Calculated properties

r²SCAN gives Rh2Al3 [P-3m1] a cell length a of 4.160 Å and a c lattice constant of 5.094 Å.
GGA-PBEsol predicts that Cu2ScO4 [I41/a] has an electronic density of states near the Fermi level (within about 0.4 eV) of 0.413 states/eV per atom, an electron spin polarization in an energy window around EF of 27.72 % and a maximum site-projected spin moment of 0.227 μB.
r²SCAN predicts that the (10-10) face of RuNb2 [P-3m1] (slab thickness = 3.9 Å) has a γ_surf of 2.7 J/m2.
r²SCAN gives the Al_Pt defect in BiPtYb [F-43m] (1 out of 16) a cell length a of 6.723 Å, an average bond length at the dopant site (8 nearest neighbors) of 2.976 Å and a lattice volume change on a per-atom basis of 0.607 %.